Simulation summary

formula  symmetry  system  functional  remark  result
tetragonal barium gold indium oxide Ba$_{2}$AuInO$_{4}$  #123  neutral point defect Va$_{Au}$, 32-atom supercell, elemental reference states  PBEsol  -  ΔE$_{f}$ 1.70 eV
monoclinic HfSc$_{2}$SiO$_{7}$  #8  -  DD-RSH-CAM  -  theoretical largest energy gap near the Fermi level 8.218 eV; theoretical E$_{gap}$ (HOMO-LUMO) 8.218 eV
tetragonal cesium platinum oxide Cs$_{3}$PtO$_{4}$  #139  point defect N$_{O}$, on 1 of 16 sublattice sites  PBEsol  -  substitutional energy 3.27 eV
monoclinic ZrHf$_{3}$S$_{7}$Se  #6  neutral point defect Va$_{S}$ (site 4 of 7), 24 atoms per supercell  HSE06+D3(BJ)  doubtful: a hybrid seldom loses a moment, so this one has probably kept a false state from its start  theoretical largest energy gap near the Fermi level 1.161 eV; theoretical E$_{gap}$ (HOMO-LUMO) 0.053 eV; net spin magnetisation per cell 0.000 μB; largest atomic spin magnetic moment 0.046 μB